{"formula": "α-Al2O3", "sg": "R-3c", "case": "F on O's site next to interstitial H, net spin 1 μB at charge +1 and 0 μB at charge 0", "xc": "HSE06", "remark": "one charge is never the lowest (negative U); such values missed their lab check", "structural relaxation energy of the q = +1 state from the atomic positions of the q = 0 state [eV]": 3.02, "structural relaxation energy of the q = 0 state from the atomic positions of the q = +1 state [eV]": 2.68}